DFT results

HSE06+D3(BJ) run on dangling bond on an O atom bonded to three Hf, near the interface between amorphous HfO2 and 1L WS2, 1.5 angstroms inside the HfO2 (amorphous) from interface 2 (remark: one site in one model; one charge is only metastable; this method missed its lab check) finished: vertical level above valence band of monolayer WS2 (charge 0 to -1) = 1.66 eV, E(q = -1, geometry of q = 0) − E(q = -1, relaxed geometry) = 1.73 eV, ΔQ (0/-1) = 6.2 amu^½ Å